Simulation summary

The reaction OH* + BuNH2 → C4H10N* + H2O (BuNH2 = butylamine) on SiOCH model surface of methylated a-SiO2 (2.8 Si-CH3/nm², 1.4 OH/nm²) (supercell area 1.45 nm², p_gas = 10 Pa) was studied in transition-state theory on r²SCAN+rVV10 (remark: not checked against measurements; one patch of a glass that a learned potential made; the slab may have a lower form), where its Arrhenius activation energy for desorption of the gaseous product at 250 °C equals 0.31 eV, its log10(ν_des / s⁻¹) of the gaseous product at 250 °C equals 15.0 and its base-10 logarithm of the product desorption rate constant in s⁻¹ at 250 °C equals 12.0.
The reaction N-H* + SiMe3(NMe2) → N-SiMe3* + HNMe2 (SiMe3(NMe2) = (dimethylamino)trimethylsilane) on aminated monoclinic HfO2(001), with 3.8 bridging NH2 and 3.8 bridging OH per nm² (1.06 nm² cell, gas at 10 Pa) was studied in transition-state theory on ωB97M-V//r²SCAN+rVV10 (remark: not checked against measurements; the slab has a lower form), where its Arrhenius activation energy for desorption of the gaseous product at 250 °C equals 0.32 eV and its base-10 logarithm of the product desorption rate constant in s⁻¹ at 250 °C equals 12.6.
The reaction NH2* + EtSH → SEt* + NH3 (EtSH = ethanethiol) on non-crystalline Si3N4 with 4.3 surface NH2 and 4.3 surface NH per square nanometer (supercell area 1.16 nm², p_gas = 10 Pa) was studied in transition-state theory on r²SCAN+rVV10 (remark: not checked against measurements; its edge-sharing tetrahedra may be unusually reactive; one patch of a glass that a learned potential made; the slab has a lower form), where its Arrhenius activation energy for desorption of the gaseous product at 250 °C equals 0.41 eV, its log10(ν_des / s⁻¹) of the gaseous product at 250 °C equals 14.8 and its base-10 logarithm of the product desorption rate constant in s⁻¹ at 250 °C equals 10.9.